Computed values

HfMoSi2C4 in P3m1, no. 156, -1% biaxial strain in the (0001) plane by LDA+SOC (remark: doubtful: the average over energy may be far from the value at the Fermi level itself, and can even change the other way) -> density of states within about 0.2 eV of the Fermi level 0.389 states/eV per atom